Sc1 Zn12 (I4/mmm), relaxed using the r2SCAN functional; HSE; vF (Fermi-surface average): 11.7 ×10⁵ m/s
Ge2 Ni1 Sr1 (Cmcm), r²SCAN geometry, c < a < b setting; r2SCAN + SOC; vF (Fermi-surface average): 5.77 ×10⁵ m/s